Computed values

Formula; Case; Theory; Remark; Standard free energy change ΔG° at 25 °C [kJ/mol]
the aqueous conversion of [Ti(C2O4)2(H2O)3] (pentagonal bipyramidal, singlet, ligand bound by 4 carboxyl O) to [TiO(C2HO4)2(H2O)2] (pentagonal bipyramidal, singlet, ligand bound by 4 carboxyl O, protonated at carboxyl O ×2); "balanced by liquid water; ligand, in any protonation state: oxalate"; r2SCAN-D4/SMD//B3LYP-D4 with no outer waters; not checked against measurements; 23.0
aqueous conversion of [Zr(C2H5O2)(OH)(H2O)5]²⁺ (distorted capped octahedral, singlet, ligand bound by 1 alcohol O, protonated at alcohol O) to [Zr(C2H5O2)(OH)(H2O)6]²⁺ (dodecahedral, singlet, ligand bound by 1 alcohol O, protonated at alcohol O); "balanced by liquid water; ligand, in any protonation state: ethylene glycol"; r2SCAN-D4/SMD//B3LYP-D4 with no outer waters; not checked against measurements; 9.2